First-principles data

DFT (PBEsol) run on Y2Sc2InN5 in I4/mmm, carbon replacing nitrogen (C_N) (next to 1 In, 4 Sc and 1 Y), with 4% carbon (remark: doubtful: the moment doesn't fit the electron count, so bands are partly filled on this k-mesh) finished: net spin magnetic moment per cell = 0.557 μ_B, maximum site-projected spin moment = 0.094 μ_B
PBE+D3(BJ) run on CaGeN2 in I-42d, Sb substituting for Ge, 1 in 8 finished: net spin magnetic moment per cell = 0.925 μ_B, maximum site-projected spin moment = 0.122 μ_B
DFT (PBEsol) run on ZnAl2O4 in Cmcm, Cu substituting for Zn, 1 in 6 finished: net spin magnetic moment per cell = 0.998 μ_B, maximum site-projected spin moment = 0.589 μ_B
SCAN run on Al2AsSb in R3m, Ni substituting for Al (next to 1 As and 3 Sb), 1 in 14 (remark: doubtful) finished: net spin magnetic moment per cell = 1 μ_B, maximum site-projected spin moment = 0.737 μ_B
PBE+D3(BJ) run on TiSnS3Se in P3m1, neutral titanium vacancy (V_Ti), periodic cell with 24 atoms (remark: doubtful: the moment doesn't fit the electron count, so bands are partly filled on this k-mesh) finished: net spin magnetic moment per cell = 0.985 μ_B, maximum site-projected spin moment = 0.100 μ_B
DFT (PBE) run on Al2S3 in Cc, neutral aluminum vacancy (V_Al) (site 2 of 2), periodic cell with 30 atoms finished: net spin magnetic moment per cell = 0.999 μ_B, maximum site-projected spin moment = 0.164 μ_B
DFT (PBEsol) run on hausmannite (Mn3O4), cadmium replacing manganese (Cd_Mn) (site 1 of 2), 1/12 substitution finished: net spin magnetic moment per cell = 17 μ_B, maximum site-projected spin moment = 4.055 μ_B
rev-vdW-DF2 run on BN in P-6m2, carbon replacing nitrogen (C_N) (site 1 of 2), 1/18 substitution finished: net spin magnetic moment per cell = 0.999 μ_B, maximum site-projected spin moment = 0.270 μ_B
DFT-LDA run on MoS2, Fe substituting for Mo in a sheet, 8.33% Fe finished: net spin magnetic moment per cell = 1.999 μ_B, maximum site-projected spin moment = 1.075 μ_B
DFT-LDA run on Al2AsP in P-4m2, neutral antisite aluminum on the arsenic sublattice (Al_As), periodic cell with 32 atoms (remark: doubtful: the moment doesn't fit the electron count, so bands are partly filled on this k-mesh) finished: net spin magnetic moment per cell = 1.556 μ_B, maximum site-projected spin moment = 0.543 μ_B
DFT (r2SCAN) run on ScAlO3 in R3c, neutral hydrogen in an interstitial position (H_i), periodic cell with 70 atoms finished: net spin magnetic moment per cell = 1 μ_B, maximum site-projected spin moment = 0.087 μ_B
DFT (r2SCAN) run on InGaSe2, zinc replacing indium (Zn_In) in a sheet, 1/8 substitution finished: net spin magnetic moment per cell = 1 μ_B, maximum site-projected spin moment = 0.080 μ_B
PBE+D3 run on AlB2P3 in P3m1, Pb substituting for Al, 1 in 4 (remark: doubtful) finished: net spin magnetic moment per cell = 0.005 μ_B, maximum site-projected spin moment = 0.000 μ_B
DFT (r2SCAN) run on Na2CO3 in C2/m, boron replacing carbon (B_C), with 25% boron finished: net spin magnetic moment per cell = 1 μ_B, maximum site-projected spin moment = 0.235 μ_B
DFT (PBEsol) run on TaNbO5 in P2/m, neutral oxygen vacancy (V_O) (site 6 of 6), periodic cell with 28 atoms (remark: doubtful: the moment doesn't fit the electron count, so bands are partly filled on this k-mesh) finished: net spin magnetic moment per cell = 0.671 μ_B, maximum site-projected spin moment = 0.214 μ_B
AM05 run on α-Ge3N4, oxygen replacing nitrogen (O_N) (site 3 of 4), 1/16 substitution (remark: doubtful) finished: net spin magnetic moment per cell = 0.002 μ_B, maximum site-projected spin moment = 0.000 μ_B
DFT (PBE) run on FeMg3S8 in R-3, N substituting for S (next to 1 S), 12.5% N (remark: doubtful) finished: net spin magnetic moment per cell = 0.913 μ_B
PBE+D3(BJ) run on GaSBr in Pmmn, Te substituting for Br, 1 in 8 finished: net spin magnetic moment per cell = 1 μ_B, maximum site-projected spin moment = 0.338 μ_B
DFT (r2SCAN) run on CdZnNbVO7 in P1, Al substituting for Cd, 1 in 4 finished: net spin magnetic moment per cell = 1 μ_B, maximum site-projected spin moment = 0.682 μ_B
PBE0 run on HfSnS4 in P-3m1, N substituting for S (next to 3 Hf), 1 in 16 (remark: doubtful) finished: net spin magnetic moment per cell = 0.500 μ_B, maximum site-projected spin moment = 0.114 μ_B
SCAN run on Al2CS in Cm, neutral aluminum vacancy (V_Al) (4-fold site), biaxially strained by -1.6% in the (11-20) plane (ordered-cell indices), supercell of 32 atoms (remark: doubtful: the moment doesn't fit the electron count, so bands are partly filled on this k-mesh) finished: net spin magnetic moment per cell = 1.222 μ_B, maximum site-projected spin moment = 0.491 μ_B
mBJ run on wurtzite MgTe, aluminum replacing magnesium (Al_Mg), 1/18 substitution (remark: doubtful: the moment doesn't fit the electron count, so bands are partly filled on this k-mesh) finished: net spin magnetic moment per cell = 0.750 μ_B, maximum site-projected spin moment = 0.124 μ_B
r2SCAN+rVV10 run on tetragonal scheelite BiVO4, chlorine replacing oxygen (Cl_O), with 6.25% chlorine finished: net spin magnetic moment per cell = 1 μ_B
DFT (r2SCAN) run on Ba2SnO4 in Pbam, gallium replacing tin (Ga_Sn), 1/4 substitution finished: net spin magnetic moment per cell = 0.999 μ_B, maximum site-projected spin moment = 0.356 μ_B